Simulation summary

Q: What does HSE give for Al on Zr's site in monoclinic ZrO2 (P21/c) (charge +1, spin 1, about C1 symmetry, nucleus: Zr with 7 O at 2.03 to 2.28 Å, 2.28 Å from the atom with the most spin) (remark: a lower, rearranged state exists; the isotropic part is numerically unsure by about 3 MHz; the isotropic part lacks core polarization)?
A: The smallest-magnitude principal value of the ⁹¹Zr hyperfine tensor is 8.43 MHz, the intermediate-magnitude principal value of the ⁹¹Zr hyperfine tensor is 9.35 MHz and the A(⁹¹Zr) principal value (largest in magnitude) is 10.4 MHz.